{"formula": "NaNb4O5Cl", "sg": "P4/mmm", "case": "(001) surface", "xc": "the study of adsorption in BEEF-vdW (on RPBE's structures)", "spread of the adsorption energy of CO over BEEF-vdW's ensemble [eV]": 0.15}
{"formula": "ZrTa2Ga2C2", "sg": "P63/mmc", "case": "(0001) surface, slab: large", "xc": "the study of adsorption in BEEF-vdW (on RPBE's structures)", "spread of the adsorption energy of CO over BEEF-vdW's ensemble [eV]": 0.16}
{"formula": "Mo4GaAlB4", "sg": "P2/c", "case": "(010) surface, slab: large", "xc": "the study of adsorption in BEEF-vdW (on RPBE's structures)", "spread of the adsorption energy of CO over BEEF-vdW's ensemble [eV]": 0.29}
{"formula": "C11b MoSi2", "case": "(001) facet, slab: large", "xc": "the study of adsorption in BEEF-vdW (on RPBE's structures)", "spread of the adsorption energy of CO over BEEF-vdW's ensemble [eV]": 0.15}